densified amorphous SiO2, one H2O molecule, at one cell's bottleneck, in a ring of 7 Si and 7 O atoms, centred 2.16 Å from the nearest atom of the undisturbed glass, closest contact H to O 1.87 Å by r²SCAN on r²SCAN+rVV10 geometries (remark: not checked against measurements; the glass is a bond-switching model; a lower path may be missing) → Ea for permeation (highest transition state on the easiest route through the glass vs. the free gas) 0.90 eV, Ea for diffusion (highest transition state on the easiest route through the glass vs. the most stable site) 1.12 eV